Computed values

r2SCAN run on Tl3LaO6 (P21/m, No. 11) finished: average Bader volume of Tl = 16.0 Å³, average Bader volume of La = 17.3 Å³, average Bader volume of O = 13.0 Å³
r2SCAN run on La2Ir (P42/mnm, No. 136) finished: average Bader volume of La = 30.7 Å³, average Bader volume of Ir = 40.0 Å³
r2SCAN+U+rVV10 run on NiAu2F8 (C2, No. 5) finished: average Bader volume of Ni = 9.5 Å³, average Bader volume of Au = 16.5 Å³, average Bader volume of F = 13.6 Å³
r2SCAN+rVV10 run on Cu2CdGeTe2Se2 (Fmm2, No. 42) finished: average Bader volume of Cu = 16.1 Å³, average Bader volume of Cd = 22.6 Å³, average Bader volume of Ge = 18.8 Å³, average Bader volume of Te = 35.6 Å³, average Bader volume of Se = 29.2 Å³
r2SCAN run on Ca2ZnGa3 (Cm, No. 8) finished: average Bader volume of Ca = 14.4 Å³, average Bader volume of Zn = 21.5 Å³, average Bader volume of Ga = 24.8 Å³
r2SCAN+U run on SrV10O15 (Cmce, No. 64) finished: average Bader volume of Sr = 18.1 Å³, average Bader volume of V = 8.0 Å³, average Bader volume of O = 12.0 Å³
r2SCAN run on Pd12PtIn3 (P4/mmm, No. 123) finished: average Bader volume of Pd = 15.9 Å³, average Bader volume of Pt = 17.2 Å³, average Bader volume of In = 14.4 Å³
r2SCAN+rVV10 run on Rb2NbCl6 (I4/mmm, No. 139) finished: average Bader volume of Rb = 27.1 Å³, average Bader volume of Nb = 11.9 Å³, average Bader volume of Cl = 30.1 Å³
r2SCAN run on Na2CaV4O12 (P4/nbm, No. 125) finished: average Bader volume of Na = 8.6 Å³, average Bader volume of Ca = 11.7 Å³, average Bader volume of V = 7.5 Å³, average Bader volume of O = 16.8 Å³
r2SCAN run on CaFeOSe (Cmc21, No. 36) finished: average Bader volume of Ca = 13.2 Å³, average Bader volume of Fe = 13.1 Å³, average Bader volume of O = 14.9 Å³, average Bader volume of Se = 33.9 Å³
r2SCAN run on V2PtN (Cmcm, No. 63) finished: average Bader volume of V = 8.9 Å³, average Bader volume of Pt = 18.9 Å³, average Bader volume of N = 9.5 Å³
r2SCAN run on TiPd6Tl (P4/mmm, No. 123) finished: average Bader volume of Ti = 9.5 Å³, average Bader volume of Pd = 16.4 Å³, average Bader volume of Tl = 17.4 Å³
r2SCAN run on Pd3S2 (R32, No. 155) finished: average Bader volume of Pd = 16.7 Å³, average Bader volume of S = 17.8 Å³
r2SCAN run on LuPdIn (P-62m, No. 189) finished: average Bader volume of Lu = 15.4 Å³, average Bader volume of Pd = 24.1 Å³, average Bader volume of In = 22.7 Å³
r2SCAN run on Ba4CaTi5O15 (P4/mmm) finished: average Bader volume of Ba = 20.1 Å³, average Bader volume of Ca = 12.4 Å³, average Bader volume of Ti = 6.9 Å³, average Bader volume of O = 12.3 Å³
r2SCAN+U run on Sr6Co5O15 (C2, No. 5) finished: average Bader volume of Sr = 16.2 Å³, average Bader volume of Co = 7.1 Å³, average Bader volume of O = 12.9 Å³
r2SCAN run on RuRhIn2 (P4/mmm, No. 123) finished: average Bader volume of Ru = 18.0 Å³, average Bader volume of Rh = 17.9 Å³, average Bader volume of In = 14.8 Å³
r2SCAN+rVV10 run on Ca2CeCl8 (C2/m) finished: average Bader volume of Ca = 13.6 Å³, average Bader volume of Ce = 17.7 Å³, average Bader volume of Cl = 31.6 Å³
r2SCAN run on K3Bi5(PO4)6 (C2/c) finished: average Bader volume of K = 19.5 Å³, average Bader volume of Bi = 17.1 Å³, average Bader volume of P = 2.9 Å³, average Bader volume of O = 15.2 Å³
r2SCAN+rVV10 run on C22H28N2O4 (P-1, No. 2) finished: average Bader volume of C = 9.3 Å³, average Bader volume of H = 6.4 Å³, average Bader volume of O = 14.1 Å³, average Bader volume of N = 15.0 Å³
r2SCAN run on ScRh2Ir (Cmmm, No. 65) finished: average Bader volume of Sc = 9.4 Å³, average Bader volume of Rh = 16.3 Å³, average Bader volume of Ir = 17.2 Å³
r2SCAN+rVV10 run on Rb2LiLaCl6 (Fm-3m) finished: average Bader volume of Rb = 30.7 Å³, average Bader volume of Li = 3.5 Å³, average Bader volume of La = 19.9 Å³, average Bader volume of Cl = 34.3 Å³
r2SCAN+rVV10 run on CuMnIn2Te4 (I-42m, No. 121) finished: average Bader volume of Cu = 17.4 Å³, average Bader volume of Mn = 17.6 Å³, average Bader volume of In = 26.6 Å³, average Bader volume of Te = 42.0 Å³
r2SCAN run on Pd9SnBi2 (P4/mmm) finished: average Bader volume of Pd = 16.5 Å³, average Bader volume of Sn = 15.7 Å³, average Bader volume of Bi = 18.9 Å³
r2SCAN run on YHf2Ga9 (P4/mmm, No. 123) finished: average Bader volume of Y = 14.8 Å³, average Bader volume of Hf = 15.1 Å³, average Bader volume of Ga = 18.4 Å³
r2SCAN run on GdCuOTe (P4/nmm) finished: average Bader volume of Gd = 16.0 Å³, average Bader volume of Cu = 14.2 Å³, average Bader volume of O = 12.9 Å³, average Bader volume of Te = 32.6 Å³
r2SCAN+rVV10 run on ThCl4 (I41/amd) finished: average Bader volume of Th = 19.1 Å³, average Bader volume of Cl = 29.0 Å³
r2SCAN run on Pt2VAl (P4/mmm, No. 123) finished: average Bader volume of Pt = 21.3 Å³, average Bader volume of V = 10.6 Å³, average Bader volume of Al = 4.6 Å³
r2SCAN run on Ba2Pd4Ga3Sn (P-4m2, No. 115) finished: average Bader volume of Ba = 25.1 Å³, average Bader volume of Pd = 23.3 Å³, average Bader volume of Ga = 17.9 Å³, average Bader volume of Sn = 23.1 Å³
r2SCAN+rVV10 run on elpasolite cesium sodium yttrium chloride finished: average Bader volume of Cs = 38.5 Å³, average Bader volume of Na = 8.6 Å³, average Bader volume of Y = 13.5 Å³, average Bader volume of Cl = 33.7 Å³
r2SCAN run on CaNiAs2 (P4/nmm, No. 129) finished: average Bader volume of Ca = 13.4 Å³, average Bader volume of Ni = 13.0 Å³, average Bader volume of As = 25.1 Å³
r2SCAN run on Y5Sc4Pd4 (I4/m, No. 87) finished: average Bader volume of Y = 19.8 Å³, average Bader volume of Sc = 18.0 Å³, average Bader volume of Pd = 35.8 Å³